211 MAX phase Ti2AlC (pressure: 10 GPa) was studied in PBEsol, where its a-axis length equals 2.980 angstrom, its cell parameter along the c axis equals 13.34 angstrom, its density equals 4.363 g/cm3, its mean nearest-neighbor separation equals 2.244 angstrom, its shortest bond length from Ti to its first coordination sphere equals 2.062 angstrom and its maximum distance from Ti to its first-shell neighbors equals 2.062 angstrom. Experimentally, Ti2AlC (211 MAX phase, P63/mmc) at ambient pressure has a density of 4.1 g/cm³. Experimentally, Ti2AlC (Cr2AlC type, P63/mmc) at ambient pressure has a = 3.04 Å. Al3PAs2 (I-4m2) was studied in LDA (remark: doubtful), where its CBM effective mass equals 0.31 m_0. CsLi3F4 (Pm-3m) was studied in PET-OMAD-S (machine-learned potential), where its θ_D^el equals 337.2 K. Within r2SCAN, SrLa3Bi2 (Immm) is found to have a volume per atom of 35 Å3/atom. Within PBEsol, gallium nitride (-3% biaxial strain parallel to (0001), zero out-of-plane strain) is found to have a mean nearest-neighbor separation of 1.905 angstrom, a shortest bond length from Ga to its first coordination sphere of 1.905 angstrom and a maximum distance from Ga to its first-shell neighbors of 1.922 angstrom. Within PBEsol, wurtzite magnesium selenide (#186) (pressure: 3 GPa) (remark: doubtful) is found to have a c-axis κ_lat at 300 K of 12.29 W m⁻¹ K⁻¹. zinc blende cadmium sulfide (#216) (pressure: 2 GPa) was studied in PET-OMAD-S (machine-learned potential), where its arithmetic mean of the Voigt and Reuss shear moduli equals 15.03 GPa, its Young's modulus (Voigt–Reuss–Hill average) equals 42.04 GPa, its elastic stiffness c11 equals 79.53 GPa, its elastic stiffness c12 equals 63.71 GPa, its elastic stiffness c44 equals 23.07 GPa and its Poisson's ratio (Hill) equals 0.398. Experimentally, CdS (P63mc) at ambient pressure has a shear modulus of 15 GPa and a Young's modulus of 41 GPa (polycrystal, 298 K). Experimentally, CdS (hexagonal, P63mc) at ambient pressure has a Poisson's ratio of 0.38 (polycrystal, 293 K). Within LDA, CaSn (#63) (lattice parameters set to BaSn values) is found to have a density of states within about 0.2 eV of the Fermi energy of 0.509 states/eV per atom and a mean magnitude of the group velocity on the Fermi surface of 4.111 10⁵ m/s.